Computed values

cubic AlZn3Nd4 (Im-3m) was studied in DFT (r2SCAN), where its formation enthalpy equals -0.3 eV/atom.